Formula	Case	Method	r(Ru–Cl) of the scissile bond [Å]	Mayer bond order (MBO) of the Ru–Cl bond cleaved during the reaction	r(Al–H) of the scissile bond [Å]	Mayer bond order (MBO) of the Al–H bond cleaved during the reaction	Ru–H distance (bond formed in the reaction) [Å]	MBO(Ru–H) for the bond formed during the reaction
product adduct in the gas-phase ligand-exchange reaction of RuH2Cl2 with AlH3 to give RuH3Cl and AlH2Cl	triplet	ωB97X-D3(BJ)	2.74	0.28	1.82	0.40	1.71	0.52